formula & case & functional & remark & standard deviation over samples of the formation energy at the most stable site (charge +1) [eV] & standard deviation over samples of the formation energy at the most stable site (charge -1, counting only the hydride at -1) [eV] \\
\hline
H_i defect in amorphous In-Si oxide, cation ratio In:Si = 14:1 & EF = E_CBM, μ = ½E(H₂) & HISS & a learned potential made the glass; not checked against measurements & 0.22 & 0.36 \\